Computed values

At the r2SCAN meta-GGA level, Ti2Fe2CoAl (P3m1) shows a calculated band gap of 0.45 eV.
At the HSE06 hybrid DFT level, K12OS5 (P-62m) shows a calculated band gap of 3.14 eV.
According to HSE06 hybrid DFT, rhombohedral NiAu2F12 (R-3, no. 148) has a calculated band gap of 3.56 eV.
At the HSEsol level, monoclinic Ba3PtZrSe2S4 (Cc, no. 9) shows a calculated band gap of 2.33 eV.
According to HSE06 hybrid DFT, monoclinic BaCa3(O2)4 (P2/c, no. 13) has a calculated band gap of 4.19 eV.
According to r2SCAN meta-GGA, monoclinic Hf3NiPdPtAlSnSb (Cm, no. 8) has a calculated band gap of 0.64 eV.
According to HSE06 hybrid DFT, rhombohedral GaZrS3Br (R-3, no. 148) has a calculated band gap of 1.63 eV.
At the DD-r2SCANH with spin-orbit coupling level, orthorhombic Li2HgCl4 (Imma, no. 74) shows a calculated band gap of 4.87 eV.